Computed values

[PBE] NiO [I4/mmm], Fe_Ni, biaxial ε∥ = +2.4% on (001), 25% Fe (remark: not the ground state; doubtful): unit-cell parameter c = 4.177 Å
[r2SCAN] Pb2HfTiO6 [P4mm] (remark: doubtful): unit-cell parameter c = 4.209 Å
[PBEsol] chalcopyrite AgGaS2, Cd_Ag, x_Cd = 25% (remark: doubtful): unit-cell parameter c = 10.88 Å, relative change in volume per atom = 3.407 %
[LDA] AuCuO [Cmme]: unit-cell parameter c = 4.173 Å
[PBEsol] alpha-cristobalite SiO2 (remark: doubtful): unit-cell parameter c = 6.976 Å; vs experiment: a = 4.97, c = 6.94 Å (low-cristobalite)
[PBE] RbO3Cl [R3m] (remark: doubtful): unit-cell parameter c = 9.224 Å; vs experiment: a = 6.089, c = 8.174 Å
[PBE] TiV2MoO10 [P4], Cl_O (next to 1 Ti), site fraction 1/20 (remark: doubtful): unit-cell parameter c = 4.531 Å, relative change in volume per atom = 2.454 %
[PBEsol] LiPd4AgAl2 [R-3m], Cd_Al, x_Cd = 25% (remark: doubtful): unit-cell parameter c = 21.36 Å
[r2SCAN] ordered Cd0.25Zn0.75O [P3m1], Al_Zn (site 1 of 6), x_Al = 16.7% (remark: doubtful): unit-cell parameter c = 21.59 Å
[PBEsol] YSc2In2N5 [I4mm], Ti_Sc (site 2 of 2), x_Ti = 25% (remark: doubtful): unit-cell parameter c = 23.01 Å
[r2SCAN] tetragonal YBa2Cu3O6, C_O (6-fold site), x_C = 8.33%: unit-cell parameter c = 11.72 Å, average distance from the impurity site to the 2 nearest atoms = 1.585 Å, relative change in volume per atom = 2.184 %
[rev-vdW-DF2] ordered W0.25Mo0.75STe [P3m1], Sb_Te (site 1 of 4), site fraction 1/12 (remark: doubtful): unit-cell parameter c = 26.34 Å